First-principles data

Task: estimate the r2SCAN+rVV10 result for C6H8I2N2Ni (space group P2/c, No. 13).
Answer: me* 1.93 m₀

Q: What does r²SCAN give for MgVO3 (space group Cmcm, No. 63)?
A: The me* is 2.34 m₀.